First-principles data

DFT-HSE06 gives GaScN2 (space group R3m, no. 160) a volume of 12.9 Å³ per atom.

HSEsol predicts that RhPt5 (space group C2/m) (+3.6% uniaxial strain along [100]) has a volume of 14.6 Å³ per atom.